Task: estimate the DFT-PBEsol result for trigonal Ca2RaAs2 (space group P-3m1, trigonal).
Answer: elastic stiffness c33 53.95 GPa, elastic stiffness c44 29.07 GPa, Poisson's ratio (Voigt–Reuss–Hill average) 0.265, speed of sound (longitudinal, polycrystalline) 3.805 km s⁻¹, isotropic aggregate VS 2.153 km s⁻¹ and θD^el 221.9 K

Q: What does hybrid DFT (HSE06) give for ZrMnPt2 (space group I-4m2)?
A: The density of states within about 0.2 eV of the Fermi energy is 0.265 states/eV per atom, the spin polarisation near the Fermi level is -5.41 % and the maximum local spin moment is 4.197 μ_B.

Q: What does DFT (r2SCAN) give for a Ti substitutional on Sc (TiSc) in L21 AlCu2Sc (1 in 8)?
A: The density of states within about 0.4 eV of the Fermi energy is 0.348 states/eV per atom.

Task: estimate the DFT-PBEsol result for a (010)-oriented surface of monoclinic tantalum diarsenide (TaAs2) (space group C2/m, monoclinic) (8.4 Å film).
Answer: vacuum work function 4.66 eV

Q: What does hybrid DFT (HSE06) give for a Sb substitutional on Ge (SbGe) in cubic Mg8SiGe3 (space group Pm-3m, cubic) (1 in 6)?
A: The substitution energy E_sub is 0.08 eV.

Task: estimate the DFT (r2SCAN) result for the neutral Mo vacancy (VMo) in trigonal MoW4Nb (space group P3m1, trigonal) (36-atom cell).
Answer: density of states within about 0.4 eV of the Fermi energy 0.487 states/eV per atom

Task: estimate the DFT-PBEsol result for a (100)-oriented surface of monoclinic Ag2F5 (space group C2/c, monoclinic) (13.5 Å film).
Answer: surface energy σ 0.21 J/m^2

Q: What does HSEsol give for the neutral Sr vacancy (VSr) in monoclinic sodium strontium orthoborate (NaSrBO3) (space group P21/c, monoclinic) (48-atom cell)?
A: The calculated max. energy gap near EF is 4.998 eV, the calculated occupied-unoccupied gap is 0.093 eV, the net μ_spin per cell is 2 μ_B and the maximum local spin moment is 0.220 μ_B.

Q: What does r2SCAN+D3(BJ) give for an As substitutional on Se (AsSe) in trigonal Pt3Nb2S8Se2 (space group P-3m1, trigonal) (1 in 6)?
A: The substitution energy E_sub is 0.76 eV.

Task: estimate the DFT-PBEsol result for a Sn substitutional on In (SnIn) (site 3 of 5) in triclinic Ga2In5P7 (space group P1, triclinic) (1 in 10) (remark: doubtful).
Answer: substitution energy E_sub 1.04 eV

Task: estimate the PET-OMat-S (machine-learned potential) result for orthorhombic AuYBaTe3 (space group Cmcm, orthorhombic).
Answer: average volume per atom 32.8 Å^3/atom

Task: estimate the hybrid DFT (HSE06) result for the neutral Y vacancy (VY) in tetragonal Pd6FeY (space group P4/mmm, tetragonal) (32-atom cell).
Answer: density of states within about 0.4 eV of the Fermi energy 0.459 states/eV per atom, spin polarisation near the Fermi level -43.77 %, net μ_spin per cell 19.38 μ_B and maximum local spin moment 3.914 μ_B

Measurements on GaN (wurtzite, P63mc) find a band gap of 3.39 eV (298 K).
Q: What does TASK give for B1 gallium nitride?
A: The calculated max. energy gap near EF is 1.870 eV and the calculated occupied-unoccupied gap is 1.870 eV.

Q: What does GFN1-xTB (tight binding) give for a Bi substitutional on S (BiS) in 2H-niobium disulfide (1 in 16)?
A: The density of states within about 0.4 eV of the Fermi energy is 0.886 states/eV per atom.

Task: estimate the DFT-PBEsol result for C substituting for As in zinc-blende InAs (space group F-43m) (1 in 16) (remark: doubtful).
Answer: substitution energy E_sub 3.04 eV

Q: What does SCAN+rVV10 give for orthorhombic Mg2SrO3 (space group Immm, orthorhombic)?
A: The calculated electronic band gap is 4.00 eV.